Calculated properties

Task: estimate the r²SCAN result for diffusion of the Si vacancy along the Σ3 (111)[1-10] symmetric tilt grain boundary in fluorite NiSi2 (remark: not checked against measurements).
Answer: segregation energy relative to the same defect in bulk NiSi2 (negative = favourable) 1.07 eV